Ge2ZrSnO6 in P4/mmm / HSE06@PBE / theoretical band gap: 3.02 eV